Crystal  Case  Method  Remark  Net s spin on the atom (in its PAW sphere) [electrons]  Net p spin on the atom (in its PAW sphere) [electrons]  Net d spin on the atom (in its PAW sphere) [electrons]
am-InGaZnO4  In atom (neighbours O at 2.09, 2.10, 2.12, 2.13 and 2.22 Å; nearest metal Zn at 2.91 Å; 5.07 Å from the defect) at an O vacancy holding one H (charge 0; as H on metal; the missing O was bonded to 1 Ga and 2 Zn; nearest metals Ga at 1.9 Å, Zn at 1.9 Å, Zn at 2.2 Å, Zn at 3.4 Å and Ga at 3.8 Å)  LAK on r²SCAN geometries  a learned potential made the glass; it may ionize in a larger cell; this form is never the stable one in HSE06  0.006  0.002  0.000